r2SCAN run on amorphous InGaZnO4 of low density (4.75 g/cm³), In atom (bonded to 5 O; 3.69 Å from the defect) at an O vacancy (charge +2; the missing O was bonded to 1 In, 1 Ga and 1 Zn; nearest metals Ga at 2.1 Å, In at 2.5 Å, Zn at 2.5 Å, In at 3.3 Å and Ga at 3.4 Å) (remark: not checked against measurements; a learned potential made the glass; without the cell's charged background, about 0.2 eV higher per unit of positive charge; with the core hole its sign may differ) finished: In 1s binding energy shift without final-state effects, relative to the In average in the defect-free film = 0.00 eV, In 1s BE shift (initial state only, same atom, defective minus pristine) = 0.23 eV